compound  space group  case  functional  remark  binding energy (positive for attraction) [eV]
Cu  Fm-3m, no. 225  substitutional W-P pair (both on Cu sites), 108-site supercell, 4.45 Å apart, on lattice sites 4.37 Å apart, sharing 2 host neighbours  r2SCAN  this method missed its lab check on indium's pairs in Cu and Ag  0.067